Calculated properties

Formula & Symmetry & Case & Functional & Remark & Result \\
\hline
Ru(EtCp)2 adsorbed on Ru(0001) precovered with 1.3 (EtCp) per nm² & - & slab cell with a surface area of 1.59 nm² & r2SCAN+rVV10//rev-vdW-DF2 & the same calculation in rev-vdW-DF2 missed its lab check on clean surfaces & adsorption energy E_ads (negative = bound) -1.44 eV; change in adsorption energy relative to the clean surface (positive = weaker binding) 0.39 eV \\
amorphous InGaZnO4 quenched at 270 K/ps & - & In atom (bonded to 6 O; 3.73 Å from the defect) at interstitial H (charge +1; as a hydroxyl; nearest metals Ga at 2.3 Å, Ga at 2.5 Å, In at 3.2 Å, Ga at 3.4 Å and In at 3.5 Å) & HSE06 on r2SCAN geometries & such values missed their lab check, which had only other elements; a learned potential made the glass; includes a lasting rearrangement of the glass & ¹¹⁵In quadrupolar coupling constant C_Q -185 MHz \\
amorphous HfO2 surface with an OH density of 6.7 nm⁻² & - & 1,2-ethanedithiol adsorbed, in-plane cell area 1.19 nm² & transition-state theory on ωB97M-V//r2SCAN+rVV10 & not checked against measurements; one patch of a glass that a learned potential made & Ea(molecular desorption, 250 °C) in the Arrhenius rate law 1.09 eV; log10 of the rate coefficient for molecular desorption in s⁻¹ at 150 °C 4.2; log10 of the rate coefficient for molecular desorption in s⁻¹ at 250 °C 6.8; log10 of the rate coefficient for molecular desorption in s⁻¹ at 350 °C 8.4; log10 of the rate coefficient for molecular desorption in s⁻¹ at 450 °C 9.6 \\
β-gallia & - & vacancy on the Ga sublattice, charge 0, spin 1/2, on the Ga site with 4 O at a mean 1.84 Å, about C1 symmetry, nucleus: Ga with 4 O at 1.80 to 1.99 Å, 2.76 Å from the atom with the most spin & DD-PBE0 on HSE06 geometries & this charge is never the stable one & CQ(⁶⁹Ga) 50.2 MHz; Voronoi spin population of the atom -0.001 electrons \\
gas-phase reaction GeCl4 + H2S → GeCl3(SH) + HCl & - & - & CCSD(T)//PBE0-D3(BJ) & not checked against measurements & reaction enthalpy at 298 K 13.1 kJ mol⁻¹ \\
α-quartz SiO2(0001) with 9.7 geminal silanols per nm² & - & etch step (*O)2SiF2 + HCl(g) + H2O(g) → (*O)SiClF2 + *OH + H2O(g) (HCl breaking the Si-O back bond, with H2O as the proton's relay), 1.44 nm² cell & HSE06-D3(BJ)//r2SCAN+rVV10 with a ωB97M-V cluster correction & r2SCAN+rVV10 missed its lab check on barriers; a higher saddle may lie on the way; a lower adsorbed state, with the proton already passed, may exist; the saddle covers only a later part of the step & Ea (from the adsorbed state) 1.58 eV \\
EtOH adsorbed on Ge(100)-(2×1), with one H on each dimer atom & - & molecularly adsorbed at 0.78 per nm² & HSE06-D3//r2SCAN+rVV10 & not checked against measurements & adsorption energy (negative if bound) -0.35 eV \\
Gd-substituted wurtzite Al0.83Sc0.17N (12.5% cation-site substitution) & - & unstressed single-domain crystal, disorder represented by a single Al34Sc8Gd6N48 quasirandom cell & DFT-HSE06 & not checked against measurements & stiffness coefficient C11 286 GPa; stiffness coefficient C12 142 GPa; stiffness coefficient C13 124 GPa; stiffness coefficient C33 234 GPa; stiffness coefficient C44 93 GPa \\
α-aluminium oxide & R-3c, no. 167 & Zr replacing Al, charge 0, spin 1/2, about C1 symmetry, nucleus: Al with 6 O at 1.80 to 2.00 Å, 3.25 Å from the atom with the most spin & DFT-HSE06 & the isotropic part lacks core polarization & smallest-magnitude principal component of A(²⁷Al) 15.1 MHz; intermediate-magnitude principal component of A(²⁷Al) 16.2 MHz; largest-magnitude principal component of A(²⁷Al) 18.2 MHz \\
gas-phase reaction Co(tmeda)Cl2 → CoCl2 + tmeda & - & tmeda: tetramethylethylenediamine & a collision-limit estimate on ωB97M-V//PBE0-D3(BJ) with Lindemann falloff & not checked against measurements; unsure, as CCSD(T) disagrees & upper bound on the rate constant as log10(k/s⁻¹), 300 °C, 100 Pa N2 -0.8 \\
the gas-phase dissociative ionization e⁻ + BEtCl2 → BCl2⁺ + C2H5 + 2 e⁻ & - & - & B2GP-PLYP-D3(BJ)//ωB97X-D3(BJ) & not checked against measurements & 0 K thermochemical threshold energy 11.61 eV \\
monoclinic (P21/c) ZrO2 with Ge on 12.5% of the cation sites, with the dopants filling adjacent cation planes in turn, normal to the polar phase's a axis & - & stress-free, Zr28Ge4O64 cell & r2SCAN+rVV10 & not checked against measurements & calculated Eg (counting any defect levels) 3.61 eV \\
Si & Fd-3m & coherent twin boundary on (111), under 3% compressive strain along the plane's normal, counting the work against that constant stress, repeated every 34 Å & TASK on r2SCAN geometries & not checked against measurements & calculated band gap of the perfect crystal 0.696 eV \\
reaction Mo((CH3)3CN)2(N(CH3)2)2* → Mo((CH3)3CN)2(N(CH3)2)* + N(CH3)2* on Mo(110) precovered with 9.1 O per nm² & - & slab cell with a surface area of 1.75 nm² & RPBE//rev-vdW-DF2 & the saddle has no imaginary mode on a rigid slab; the top lies below the separated reactants or products & apparent activation energy relative to the gas-phase reactant 1.40 eV; ETS(covered) − ETS(clean), both relative to the gas phase 1.19 eV \\
gas-phase dissociative ionization e⁻ + BCl2(OEt) → BCl2⁺ + OEt + 2 e⁻ & - & - & PBE0-D3(BJ)//ωB97X-D3(BJ) & not checked against measurements; a structure keeps a stray imaginary mode & 0 K thermochemical threshold energy 13.01 eV \\
gaseous PtO2 & - & 10 Pa in a N2 background of 100 Pa & unimolecular rate theory on r2SCAN-D4//PBE0-D3(BJ) & the same calculation in ωB97M-V missed its lab check on main-group rates & log₁₀ of the overall single-step unimolecular decomposition rate (s⁻¹) at 100 °C -44.2; log₁₀ of the overall single-step unimolecular decomposition rate (s⁻¹) at 200 °C -32.6; log₁₀ of the overall single-step unimolecular decomposition rate (s⁻¹) at 300 °C -25.1; log₁₀ of the overall single-step unimolecular decomposition rate (s⁻¹) at 400 °C -19.9 \\
polar orthorhombic (Pca21) HfO2 with Ce on 6.25% of the cation sites & - & stress-free, one quasi-random Hf30Ce2O64 cell, single domain, axis 1 the long one and 3 along the polarization as counted from fluorite & DFT-PBEsol & not checked against measurements & stiffness coefficient C44 88 GPa; stiffness coefficient C55 87 GPa; stiffness coefficient C66 126 GPa \\
polar Pca2₁ Hf0.5Zr0.5O2 with cation-site fractions of 6.25% Y and 6.25% Ta & - & single-domain (001) epitaxial film at +2% in-plane biaxial strain, single Hf14Zr14Y2Ta2O64 SQS, 1 ∥ long axis, 3 ∥ polarization defined relative to the fluorite phase & DFT-PBEsol & not checked against measurements & substrate-clamped piezoelectric constant d33,f in the out-of-plane direction -6.52 pm/V \\
bare W(110) & - & (cyclopentadienyl)tris(dimethylamido)zirconium adsorbed, 1.13 nm² cell & r2SCAN+rVV10 & crowded by its periodic images; the adsorbed molecule has a nearly broken bond & molecular adsorption energy (negative if bound) -4.31 eV \\
Re2Al & I4/mmm, no. 139 & Al-on-Re antisite defect & DFT-r2SCAN & - & relaxation volume in a 216-site supercell 1.2 Å^3; d_min(defect–Re) 2.61 Å; Bader charge of the Al defect atom 1.73 e \\
iridium & Fm-3m, no. 225 & substitutional Re on the Ir site at the maximum of the generalized stacking fault energy (GSFE) curve for 1/6[11-2] slip on the (111) plane & DFT-r2SCAN & not checked against measurements & segregation energy at the site closest to the fault plane (negative = bound) 0.100 eV; ΔE_seg (most favorable site near the fault, negative = segregation favored) -0.131 eV; Δγ per 1% of sites (dilute random solution estimate) -1.2 mJ/m² \\
Cl atom adsorbed on the Co(0001) surface & - & - & r2SCAN+rVV10//rev-vdW-DF2 & the same calculation in rev-vdW-DF2 missed its lab check on binding energies & free energy of adsorption with harmonic vibrational contributions at 200 °C and 10 Pa -3.01 eV; free energy of adsorption with harmonic vibrational contributions at 300 °C and 10 Pa -2.81 eV; free energy of adsorption with harmonic vibrational contributions at 400 °C and 10 Pa -2.60 eV \\
C2H7O7P2 monoanion in an aqueous medium & - & singlet, closed by a hydrogen bond from an acidic OH to another of its oxygens, protonated at alcohol O and phosphoryl O ×3; ligand, in any protonation state: 1-hydroxyethane-1,1-diphosphonate & B3LYP-D4/C-PCM with 12 explicit outer waters & - & mean number of H-bonds donated by the solute to the outer waters 2.3; average number of hydrogen bonds accepted from outer-sphere water molecules 8 \\
bare C54-TiSi2(001) & - & MoO2Cl2 adsorbed on a full inhibitor layer of butanethiol (bound by BuSH → C4H9S* + H*; 5.1 per nm²), 1.57 nm² cell & rev-vdW-DF2//r2SCAN+rVV10 & not checked against measurements; the slab has a lower form & molecular adsorption energy (negative if bound) -0.57 eV \\